Calculated properties

Task: estimate the MS-B86bl result for a neutral gold-site vacancy (site 3 of 3) in monoclinic AlAu2Pd3 in C2/m (36-atom cell).
Answer: density of electronic states g(E) within roughly 0.4 eV on either side of the Fermi level 0.317 states/eV per atom

Q: What does r2SCAN+D3(BJ)-ATM give for neutral hydrogen at an interstitial site in cubic InWBa2O6 in Fm-3m (30-atom cell)?
A: The density of electronic states g(E) within roughly 0.4 eV on either side of the Fermi level is 0.506 states/eV per atom.